DFT results

Compound & System & Theory & Remark & Result \\
\hline
interstitial F in amorphous In-Zn oxide (In:Zn = 1:1) & at a site where it rests at charge -1 as a fluoride ion, with F bonded to Zn at 2.04 Å, In at 2.10 Å, Zn at 2.11 Å, Fermi level at the conduction band minimum, against ½F2 & HISS & a learned potential made the glass; not checked against measurements; one site in one model & charged-state formation energy (q = -1) -3.88 eV \\
amorphous indium gallium zinc oxide with an atomic ratio of In:Ga:Zn = 3:1:2 & Zn atom (bonded to 4 O; 3.62 Å from the defect) at an O vacancy (charge +2; the missing O was bonded to 3 In and 1 Zn; nearest metals In at 2.4 Å, In at 2.5 Å, In at 2.6 Å, Zn at 2.8 Å and In at 3.5 Å) & r2SCAN meta-GGA & such values missed their lab check; a learned potential made the glass; the sign means little, as η is near 1 & ⁶⁷Zn quadrupole coupling constant (C_Q) -15.7 MHz; EFG tensor asymmetry 0.93 \\